DFT results

At the DFT-HSE06 level, hydrogen interstitial near the interface of nitrided SiO2 on polar 4H-SiC surfaces (1.2 Å into the amorphous SiO2 from interface 2, the C face, (000-1), of 4H-SiC against nitrided SiO2, bonded to 1 N at charge +1, bonded to 1 O at charge -1) (remark: one site in one model; shallow levels aren't counted; the H stays a proton, with its electrons on the stack's own atoms; its depth differs with its charge) shows a thermodynamically stable charge state with EF at the 4H-SiC valence band maximum of 1 e and an equilibrium defect charge with EF aligned to the bottom of the conduction band of 4H-SiC of -1 e.